DFT results

Crystal	Symmetry	Theory	BSE absorption cross-section at the first N K-edge peak [Mb]
(NO2)H3F4	P1	the Bethe-Salpeter equation for an X-ray absorption spectrum (on r²SCAN's bands)	15.399
rhombohedral (HF)3(NF3)	R-3, no. 148	the Bethe-Salpeter equation for an X-ray absorption spectrum (on r²SCAN's bands)	25.222